With r2SCAN, we obtain for an ordered alloy with Sb on 1 of 16 Ge sites in Ge (Fd-3m) (neutral Ge15Sb supercell, space group R3m, uniaxial tension along [111], all other stress components relaxed) a separation of the neighboring germanium atoms pulled apart most under tensile loading to 0% strain of 2.487 angstrom, a separation of the neighboring germanium atoms pulled apart most under tensile loading to 1% strain of 2.499 angstrom, a separation of the neighboring germanium atoms pulled apart most under tensile loading to 2.5% strain of 2.523 angstrom, a separation of the neighboring germanium atoms pulled apart most under tensile loading to 5% strain of 2.571 angstrom, a separation of the neighboring germanium atoms pulled apart most under tensile loading to 7.5% strain of 2.630 angstrom and a separation of the neighboring germanium atoms pulled apart most under tensile loading to 10% strain of 2.696 angstrom.